* monoclinic SrAl2O4 (strontium aluminum oxide) in C2: r2SCAN+rVV10 density ρ 3.58 g/cc, ΔE vs. competing phases 15 meV/atom, energy of cohesion 6.31 eV atom⁻¹
* 3R-AgInO2: r2SCAN+rVV10 density ρ 7.26 g/cc, ΔE vs. competing phases -22 meV/atom, energy of cohesion 4.15 eV atom⁻¹
* monoclinic Sr2ZnSi (strontium zinc silicide) in P21/m: r²SCAN density ρ 3.79 g/cc, ΔE vs. competing phases 29 meV/atom, energy of cohesion 2.82 eV atom⁻¹, D(EF) 0.09 per eV per atom
* trigonal K2ZrV2O8 (potassium zirconium vanadium oxide) in P-3: r2SCAN+U density ρ 2.85 g/cc, ΔE vs. competing phases 13 meV/atom
* Sm5Ir2Tl in I4/mcm, no spin: r²SCAN density ρ 10.29 g/cc, D(EF) 1.053 per eV per atom
* cubic Ti-Mn compound Ti2Mn in Fd-3m: r²SCAN density ρ 5.34 g/cc, ΔE vs. competing phases 21 meV/atom, energy of cohesion 4.26 eV atom⁻¹, D(EF) 0.71 per eV per atom
* hexagonal Sc-Pt compound Sc5Pt3 in P63/mcm: r²SCAN density ρ 8.67 g/cc, ΔE vs. competing phases 29 meV/atom, energy of cohesion 5.73 eV atom⁻¹, D(EF) 0.91 per eV per atom
* antiperovskite La3InC: PBEsol density ρ 6.55 g/cc, ΔE vs. competing phases 29 meV/atom, D(EF) 0.72 per eV per atom